DFT results

Formula, Space group, Case, Method, Remark, Result
D022 vanadium trialuminide, #139, under biaxial strain of +1% in the (001) plane, RPBE, doubtful, density of states N(E) averaged over approximately E_F ± 0.2 eV 0.204 states/eV per atom
AlAu2Sc, #225, -, LDA, -, density of states N(E) averaged over approximately E_F ± 0.2 eV 0.439 states/eV per atom; avg. Fermi velocity v_F 7.024 10⁵ m/s
TaRuBa2O6, #225, -, LDA, -, density of states N(E) averaged over approximately E_F ± 0.2 eV 0.453 states/eV per atom; spin polarization around the Fermi energy -23.15 %; largest single-site spin moment (m_max) 0.372 Bohr magnetons
white tin (elemental tin), -, "ε_biax = +2.4% in the (001) plane, all other strains zero", r²SCAN, -, "density of states N(E) averaged over approximately E_F ± 0.2 eV 0.474 states/eV per atom; avg. Fermi velocity v_F 13.05 10⁵ m/s; intraband plasma frequency ω_p (isotropic average) 8.832 eV; in-plane Drude plasma frequency 9.149 eV; bare c-axis plasma frequency ω_p,c 8.162 eV; ⟨ρλ⟩ (orientational average) 8.898 10⁻¹⁶ Ω m²"